compound & theory & remark & activation energy relative to the separately adsorbed reactants [eV] \\
\hline
reaction of adsorbed cyclo[C(CHC)CHCHCHCH] with adsorbed O to adsorbed cyclo[C(CC)CHCHCHCH] and OH on Mo(110) & optB88-vdW//rev-vdW-DF2 & the same calculation in rev-vdW-DF2 missed its lab check & 1.95 \\
the reaction CHCHCCH* + O* → CHCCHC* + OH* on Ru(10-15) & optB88-vdW//rev-vdW-DF2 & the same calculation in rev-vdW-DF2 missed its lab check & 1.35 \\